With r2SCAN, we obtain for Sr2InTeO6 (space group P21/c) a resistivity times mean free path along worst axis of 42.9 ×10⁻¹⁶ Ω m².
Calculations on YVSi (space group P4/nmm) with r2SCAN yield a resistivity times mean free path along worst axis of 53.4 ×10⁻¹⁶ Ω m² and a spin polarisation of current of 33 %.
Calculations on LiHg3 (space group P63/mmc) with r2SCAN yield a resistivity times mean free path along worst axis of 16.0 ×10⁻¹⁶ Ω m².
With r2SCAN, we obtain for Zr2Pd4Pt (space group C2/m) a resistivity times mean free path along worst axis of 25.1 ×10⁻¹⁶ Ω m².
Calculations on Mg2Pt3Al (space group Cmmm) with r2SCAN yield a resistivity times mean free path along worst axis of 18.6 ×10⁻¹⁶ Ω m².
Calculations on HfRuIr6 (space group P4/mmm) with r2SCAN yield a resistivity times mean free path along worst axis of 8.17 ×10⁻¹⁶ Ω m².
With r2SCAN, we obtain for Nb4MoMn5 (space group P4/mmm) a resistivity times mean free path along worst axis of 23.3 ×10⁻¹⁶ Ω m² and a spin polarisation of current of -9 %.
Calculations on Ti2TaPd3 (space group Cmmm) with r2SCAN yield a resistivity times mean free path along worst axis of 15.1 ×10⁻¹⁶ Ω m².
With r2SCAN, we obtain for Ag2AuZn3 (space group Fmmm) a resistivity times mean free path along worst axis of 13.6 ×10⁻¹⁶ Ω m².
Calculations on MgZrIn2 (space group P4/mmm) with r2SCAN yield a resistivity times mean free path along worst axis of 18.5 ×10⁻¹⁶ Ω m².
With r2SCAN, we obtain for Sc2CoNiGa (space group Imm2) a resistivity times mean free path along worst axis of 31.1 ×10⁻¹⁶ Ω m².
Calculations on Sc6AlSb2 (space group P-62m) with r2SCAN yield a resistivity times mean free path along worst axis of 50.7 ×10⁻¹⁶ Ω m² and a spin polarisation of current of -24 %.
Calculations on V3GeC2 (space group P63/mmc) with r2SCAN yield a resistivity times mean free path along worst axis of 15.8 ×10⁻¹⁶ Ω m².
With r2SCAN, we obtain for TbAuIn (space group P-62m) a resistivity times mean free path along worst axis of 75.0 ×10⁻¹⁶ Ω m².
With r2SCAN, we obtain for Ca2Pt3Al (space group R-3m) a resistivity times mean free path along worst axis of 18.3 ×10⁻¹⁶ Ω m².
Calculations on LaRhZn (space group P-62m) with r2SCAN yield a resistivity times mean free path along worst axis of 21.7 ×10⁻¹⁶ Ω m².
Calculations on FePt (space group C2/m) with r2SCAN yield a resistivity times mean free path along worst axis of 14.4 ×10⁻¹⁶ Ω m² and a spin polarisation of current of 52 %.
With r2SCAN, we obtain for RhGeSb (space group P21/c) a resistivity times mean free path along worst axis of 23.9 ×10⁻¹⁶ Ω m².
Calculations on CePS (space group Pnma) with r2SCAN yield a resistivity times mean free path along worst axis of 650 ×10⁻¹⁶ Ω m² and a spin polarisation of current of 14 %.
With r2SCAN, we obtain for PaCu2Sn (space group P63/mmc) a resistivity times mean free path along worst axis of 91.8 ×10⁻¹⁶ Ω m².
With r2SCAN, we obtain for Ca3Zn8Sn3 (space group Immm) a resistivity times mean free path along worst axis of 29.1 ×10⁻¹⁶ Ω m².
With r2SCAN, we obtain for Mg3Rh4Bi (space group R-3m) a resistivity times mean free path along worst axis of 22.5 ×10⁻¹⁶ Ω m².
Calculations on LaZn4 (space group I4/mmm) with r2SCAN yield a resistivity times mean free path along worst axis of 14.0 ×10⁻¹⁶ Ω m².
Calculations on Li2PtSi3 (space group P63/mmc) with r2SCAN yield a resistivity times mean free path along worst axis of 217 ×10⁻¹⁶ Ω m².